Task: estimate the r2SCAN result for Ni3Co3MoTa (space group Pm) (ε_biax = -2.25% in the (001) plane) (remark: doubtful).
Answer: density of states within about 0.2 eV of the Fermi level 0.627 states/eV per atom

When unstrained BaF2 (Fm-3m) is measured, the static permittivity is 7.35 (single crystal, 300 K, at 7.9 GHz).
Task: estimate the PBE result for cubic BaF2 (space group Fm-3m) (uniaxially strained by +1.6% along [111]).
Answer: static dielectric constant 9